Simulation summary

crystal; space group; theory; calculated band-gap energy [eV]
tetragonal Ag2CdO4; #88; hybrid DFT (HSE06); 2.12